Simulation summary

[r2SCAN with HSE06's shift] a-Sn0.68In0.17W0.15O2.065 (remark: a learned potential made the glass): computed optical band gap (Tauc) = 3.060 eV, n at 633 nm = 2.088
[r2SCAN with HSE06's shift] amorphous Si63Mg21B16 oxynitride with 58% N (remark: a learned potential made the glass): computed optical band gap (Tauc) = 5.053 eV, n at 633 nm = 1.836
[r2SCAN with HSE06's shift] a-Si0.71K0.29O1.565 (remark: a learned potential made the glass): computed optical band gap (Tauc) = 6.127 eV, n at 633 nm = 1.468
[r2SCAN with HSE06's shift] amorphous Ga72Zr28 oxide (remark: a learned potential made the glass): computed optical band gap (Tauc) = 4.438 eV, n at 633 nm = 1.972